First-principles data

r2SCAN+rVV10 with HSE06 band edges run on Si-ended La2SiO5 (010)/Cu (111) interface finished: n-SBH = 2.28 eV
r2SCAN run on ZrAs/6H-SiC (0001) contact finished: specific interface energy γ_i = 1.99 J/m2